orthorhombic Al$_{2}$S$_{4}$Sr (space group No. 66); HSE06, with r2SCAN's spin-orbit correction; computed band gap energy E$_{g}$ of the photodiode material: 4.99 eV
monoclinic Cu2SiS3 (space group Cc); r2SCAN+rVV10; mass per unit volume: 4.04 g/cm³; energy relative to competing phases: 3 meV per atom; atomisation energy per atom: 4.27 eV atom⁻¹ [experiment: density = 3.63 g/cm³ (low-temperature)]
Zr2FeGe2 (space group C2/m); DFT-r2SCAN; largest site-resolved magnetic moment: 2.23 Bohr magnetons; J$_{s}$: 0.00 T; absolute DOS spin polarization at E$_{F}$: 0.00 %; energy advantage of parallel spin alignment over the best alternative arrangement: -50 meV per magnetic atom
rhombohedral Ga$_{4}$Sb$_{4}$TeZn (space group No. 160), temperature: 300, grain: 20; r2SCAN+rVV10; lattice contribution to the c-axis thermal conductivity at 300 K from Boltzmann transport theory at the r2SCAN level: 15.39 W m-1 K-1
orthorhombic CsPPbS$_{4}$ (space group No. 62), (310) slab; r2SCAN+rVV10; surface energy γ: 0.29 J m-2
Ho2GeBr2 (space group R-3m); HSE06+D3 (remark: 4f levels left out); computed E$_{g}$ (direct): 0.93 eV; computed E$_{gap}$ with SO coupling: 0.38 eV
ilmenite-type TiSnO3 (space group R-3); Boltzmann equation in r2SCAN+rVV10; Wigner coherence term as a fraction of the total lattice thermal conductivity at 300 K (r2SCAN, Boltzmann transport): 3.15 %; mean ratio of phonon line width to phonon frequency at 300 K (DFT-BTE, r2SCAN): 3.16 %; average lattice thermal conductivity at 300 K from the Boltzmann transport equation with r2SCAN: 10.58 W m-1 K-1
trigonal CaO$_{5}$Zn$_{4}$ (space group No. 156); DFT-HSE06; a-axis lattice thermal conductivity at 300 K (BTE, HSE06): 17.98 W m-1 K-1; lattice thermal conductivity along the b axis at 300 K from the Boltzmann transport equation with HSE06: 17.98 W m-1 K-1; c-axis κ$_{l}$ at T = 300 K obtained by solving the BTE at the HSE06 level: 7.30 W m-1 K-1; phonon MFP at 50% of cumulative κ$_{L}$ at 300 K from the HSE06 Boltzmann transport equation: 34.3 nm; average lattice thermal conductivity without isotope scattering at 300 K from the Boltzmann transport equation using HSE06: 15.20 W m-1 K-1; fraction of the scattering of heat-carrying phonons arising from four-phonon (4ph) processes in an HSE06 Boltzmann transport calculation at 300 K: 6.4 %
Ca5Au2 (space group C2/c), (312) surface; DFT-r2SCAN; WF: 2.85 eV
Ag3Mg2SbO6 (space group R-3c); HSE06 with spin-orbit coupling; DOS effective mass of electrons in the n region: 0.49 m_e; computed difference between the lowest direct and fundamental band gaps (E$_{dir}$ − E$_{g}$): 0.00 eV
Hf2S (space group P-3m1); DFT-r2SCAN; incompressibility: 139 GPa
Sr5Nb4O15 (space group P-3c1); DFT-HSE06; heat of formation: -3.03 eV atom⁻¹
baddeleyite-type NOTa, temperature: 300, grain: 20; Boltzmann equation in PET-MAD, on a structure that the potential relaxed and DFT didn't; orientationally averaged lattice thermal conductivity κ$_{lat}$ with grain-boundary scattering (d = 20 nm, T = 300 K, ML potential, BTE): 7.39 W m-1 K-1
L21 HfInPd$_{2}$, (331) slab; DFT (LDA); WF: 4.66 eV
cubic BN$_{3}$Zr$_{4}$ (space group No. 221); DFT-r2SCAN; mass per unit volume: 6.88 g/cm³; energy relative to competing phases: 21 meV per atom; atomisation energy per atom: 7.07 eV atom⁻¹; density of states at the Fermi level: 0.30 per eV per atom
Mg2CdZnS4 (space group I-42m), temperature: 300; Boltzmann equation in the hybrid HSE06; HSE06-BTE ⟨κ$_{l}$⟩ at 300 K: 10.56 W m-1 K-1; phonon thermal conductivity κ$_{ph}$ in the direction where it is lowest, from the Boltzmann equation with HSE06 at 300 K: 8.62 W m-1 K-1; max-to-min anisotropy ratio of the phonon thermal conductivity at 300 K from HSE06 BTE calculations: 1.34; average phonon linewidth as a percentage of frequency at 300 K from a BTE calculation at the HSE06 level: 1.12 %; coherence fraction κ$_{C}$/κ$_{L}$ at 300 K (HSE06, BTE): 1.25 %